First-principles data

Crystal  Symmetry  Case  Theory  Remark  Result
Ga2NP  P3m1  (11-20) surface, 7.1 Å slab  DFT (PBE)  -  theoretical lowest direct band-gap energy E_dir 1.043 eV
Li2MnCoAs2  P-4m2  (001) surface, 18.7 Å film  DFT (PBE)  doubtful  net magnetic moment μ 0.22 μB per atom
SnSi7  P3m1  As substituting for Sn, 1 in 4  PET-OMat-S (machine-learned potential)  -  ΔE_sub -0.36 eV
NiAs-type chromium(II) telluride  -  (11-20) surface, 4.1 Å slab  DFT (PBEsol)  -  net magnetic moment μ 2.00 μB per atom